Calculated properties

| formula | space group | theory | minimum optical phonon frequency ω_min at the Γ point (imaginary modes negative) [cm^-1] |
|---|---|---|---|
| B1 Ca1 Pd3 | P4mm | optPBE-vdW | 104.1 |